DFT results

Compound & System & Method & Computed widest DOS gap near the Fermi level E$_{F}$ [eV] & Computed energy separation between the highest filled and lowest empty states [eV] & net spin magnetization integrated over the cell [Bohr magnetons] \\
\hline
orthorhombic calcium zirconium oxide & carbon replacing oxygen (3-fold site), substitution level 1/24 & HSE & 1.867 & 1.867 & 2 \\